Computed values

DFT-r2SCAN run on Zr3GeO8 (space group I-42m), neutral O vacancy finished: change of the net moment by a vacancy = 0.00 μB
DFT-r2SCAN run on Ti3Pd (space group P4/mmm) (remark: the magnetic order is undecided) finished: largest atomic moment = 1.09 μB, magnetisation = 0.56 T, size of the spin polarisation at Fermi level = 9 %, lead of parallel spins over the best other order = -8 meV per magnetic atom